PBEsol gives Fe$_{13}$Mn$_{3}$ (space group P4/mmm) a lattice constant a of 5.577 Å, a lattice constant c of 5.530 Å, a density of 8.599 g/cm³, a mean distance to the nearest neighbour of 2.405 Å, a shortest distance from Fe to its first shell of neighbours of 2.401 Å and a longest distance from Fe to its first shell of neighbours of 2.415 Å.
SevenNet-0 (machine-learned potential) gives FeCo2CSn (space group P4/mmm) a volume of 11.5 Å³ per atom.